First-principles data

We ran PBEsol on a Ge(P) center (next to 1 Ga and 3 In) in monoclinic In5Ga2P2As5 in Cm (site fraction 1/6) and found that its substitution energy is 1.4 eV. We ran PET-MAD-S 1.6+D3(BJ) (machine-learned potential) on a Zr(Sc) center (site 1 of 3) in tetragonal ScAlN2 in P4mm (site fraction 1/12) and found that its substitution energy is 0.6 eV. When a Ga(In) center (site 3 of 5) in monoclinic Au4In5Sn3 in Cm (site fraction 1/15) is calculated with r2SCAN+SOC (remark: doubtful: it includes the strain energy of another functional's geometry), the substitution energy is 0.2 eV. When Br substituting for Cl in Cs2LiRhCl6 in P-3m1 (1 in 18) is calculated with MACE-MPA-0+D3(BJ) (machine-learned potential), the substitution energy is 0.3 eV. We ran HSE06 on a W(Nb) center (site 2 of 2) in orthorhombic TaNb2N3 in Imm2 (site fraction 1/8) and found that its substitution energy is 2.0 eV. We ran LDA on a Se(As) center (site 3 of 3) in trigonal Al6P2As3Sb in P3m1 (site fraction 1/12) (remark: doubtful: it includes the strain energy of another functional's geometry) and found that its substitution energy is 0.3 eV. We ran TM on a Pt(Ru) center in tetragonal MgSc3Ru2 in P4/mmm (site fraction 1/8) (remark: doubtful: it includes the strain energy of another functional's geometry) and found that its substitution energy is -1.4 eV. When a Na(Nb) center (5-fold site) in tetragonal Nb4N3 (site fraction 1/20) is calculated with HSE06 (remark: doubtful: it includes the strain energy of another functional's geometry), the substitution energy is 1.8 eV.